Compound	Symmetry	Method	Colour parameter L*	a*	b* (CIELAB color)	CIELAB chroma C*
Sr4GaP4	P42/nmc, tetragonal	r²SCAN+rVV10	57	-1	-3	3
HfNbCAs	P-3m1, trigonal	r2SCAN	75	4	3	5
Ru2NbGe	I4/mmm	r2SCAN	80	-1	-4	4
CaNi2RhGa4	R-3m, rhombohedral	r2SCAN	77	1	8	8
YMg5Sn6	C2/m, monoclinic	r2SCAN	85	0.00	-2	2
ZrZnAl	P-6m2, hexagonal	r2SCAN	74	1	6	6
Au6Zn	R-3m, rhombohedral	r2SCAN	93	-3	33	33
Ba11Sb10	Immm, orthorhombic	r²SCAN+rVV10	69	-1	2	3
BaRh2P2	C2/c, monoclinic	r2SCAN	73	2	5	5
Mg3TiRh4	R-3m, rhombohedral	r2SCAN	78	1	0.00	1
ZrPd5Si	P4/mmm	r2SCAN	81	-2	-2	3
Ag2Ga13	R-3m, rhombohedral	r2SCAN	89	0.00	0.00	0.00